DFT results

According to rev-vdW-DF2, Pt (space group Fm-3m) has a highest phonon frequency, without LO-TO splitting of 187 cm-1, a zero-point energy of 0.021 eV/atom and a vibrational entropy at 298 K per mole of formula units of 41.9 J/(mol K).
According to rev-vdW-DF2, VAl10 (space group Fd-3m) has a highest phonon frequency, without LO-TO splitting of 411 cm-1, a zero-point energy of 0.042 eV/atom and a vibrational entropy at 298 K per mole of formula units of 286.5 J/(mol K).